reaction NH3* + O* → NH2* + OH* on Si-terminated TaSi2(10-12) by harmonic transition-state theory on r2SCAN+rVV10//rev-vdW-DF2 (remark: the same calculation in rev-vdW-DF2 missed its lab check on barriers; the surface itself rearranges; the barrier may be too low, as DFT didn't follow the whole path) => log10 of the forward rate constant in s⁻¹ (200 °C, per site at unit coverages) 5.8, log10 of the forward rate constant in s⁻¹ (300 °C, per site at unit coverages) 6.9, log10 of the forward rate constant in s⁻¹ (400 °C, per site at unit coverages) 7.7
two-atom system of uncharged Li and Tc in free space, pair energy minus the sum of the isolated-atom energies, lowest state found by scalar-relativistic CCSD(T) (remark: not checked against measurements) => interaction energy (0.35 Å apart) 798.6 eV, interaction energy (0.4 Å apart) 565.3 eV, interaction energy (0.45 Å apart) 407.1 eV, interaction energy (0.5 Å apart) 298.9 eV, interaction energy (0.6 Å apart) 170.3 eV, interaction energy (0.7 Å apart) 102.8 eV
Ir(111), with a quarter layer of O in fcc hollows (2×2), C atom (bonded to O and Co; one of 6 alike) of intact adsorbed dicobalt hexacarbonyl tert-butylacetylene, coverage 0.98 per nm² by r2SCAN ΔSCF on r2SCAN+rVV10 geometries (remark: its lab check passed, but had no case like this; at best metastable, as a reacted form is lower) => core-level C 1s binding energy (from the Fermi level, calibrated to one measured line) 286.53 eV
a-HfO2 with a surface OH coverage of 6.7 per nm², reaction O-H* + AsH3 → O-AsH2* + H2, 1.19 nm² supercell by ωB97M-V//r2SCAN+rVV10 (remark: not checked against measurements; one patch of a glass that a learned potential made) => reaction energy (from the separated reactants to the adsorbed products) 0.34 eV, reaction energy (from the separated reactants to the separated products) 0.46 eV, desorption energy of the gaseous product 0.12 eV
VSi2(10-11) (P6_222, No. 180), outer planes as cut: Si/Si2/Si/VSi at depths of 0.0/0.6/1.2/1.7 Å by RPBE//rev-vdW-DF2 (remark: not checked against measurements) => surface energy (at mid-range chemical potentials) 1.92 J/m²
one layer of AlTe, isostructural with monolayer GaSe, placed on one polar layer of α-In2Se3, 1×1 on 1×1 cells, the polar layer strained to fit, the polar layer's dipole away from GaSe-type AlTe, which lies on its sixfold side by r2SCAN+rVV10 (remark: not checked against measurements) => valence band edge of GaSe-type AlTe relative to the vacuum below the polar layer -4.447 eV, conduction band offset (GaSe-type AlTe's edge minus the polar layer's) 1.668 eV, conduction band edge of GaSe-type AlTe relative to the vacuum below the polar layer -2.476 eV
the gas-phase ion-pair formation e⁻ + GeHI → GeH⁺ + I⁻ + e⁻ by B2GP-PLYP-D3(BJ)//ωB97X-D3(BJ) (remark: not checked against measurements) => thermochemical threshold energy at 0 K 7.65 eV
hydroxylated α-cristobalite SiO2(101) (single silanols, 4.9 OH/nm²), band of the antisymmetric C-H stretch of CH3 bonded to N (the lower in wavenumber of 2 such; 2 modes per cell) at the reacting site after the step O-H* + SiMe2(NMe2)2 → O-SiMe(NMe2)2* + CH4, cell area 1.6 nm² by rev-vdW-DF2 (remark: the product may have lower forms) => mean length of the stretching bonds 1.108 Å